First-principles data

| formula | space group | functional | volume [Å3/atom] |
|---|---|---|---|
| FePSe | P21/c | r²SCAN | 14.4 |
| Cs2Ca2BiSb | P4mm | r²SCAN+rVV10 | 43.5 |